Simulation summary

With r2SCAN, we obtain for Ba₂BN₂Cl (I4₁32, no. 214) a V/N of 22.2 A^3/atom.
With r2SCAN+rVV10, we obtain for C₁₆H₂₈N₂NiO₁₀S₄ (P-1, no. 2) a V/N of 9.3 A^3/atom.
With r2SCAN+rVV10, we obtain for TlGeICl2 (Cm) a V/N of 33.2 A^3/atom.
Calculations on Cs2NaCeF6 (Fm-3m) with r2SCAN+U yield a V/N of 19.5 A^3/atom.
With r2SCAN, we obtain for Mg₁₀In₆Ga (P-31m, no. 162) a V/N of 22.9 A^3/atom.
With r2SCAN, we obtain for La₃PtIn (C2/m, no. 12) a V/N of 32.4 A^3/atom.
Calculations on Ta2ZnAl3 (P63/mmc) with r2SCAN yield a V/N of 15.2 A^3/atom.
Calculations on V2Ni6Ir (C2/m) with r2SCAN yield a V/N of 11.3 A^3/atom.